HSE predicts that Ho2SiAt2 in R-3m, rhombohedral (remark: 4f levels left out) has a calculated energy gap of 0.37 eV.

HSE predicts that Tl2MgSnSe4 in I-42m, tetragonal has a calculated energy gap of 1.07 eV.

r2SCAN+U predicts that LiCuP3O9 in P-1, triclinic has a calculated energy gap of 2.79 eV.

HSE gives barium squarate in I4/mcm, tetragonal a calculated energy gap of 4.15 eV.

HSE predicts that InCl2F in Immm, orthorhombic has a calculated energy gap of 4.77 eV.

HSE gives AgRe2O8 in P-1 a calculated energy gap of 2.09 eV.

HSE predicts that Pb2VF8 in C2/m, monoclinic has a calculated energy gap of 3.25 eV.

r2SCAN+U gives ZnMn3Nb2O9 in P3c1, trigonal a calculated energy gap of 2.26 eV.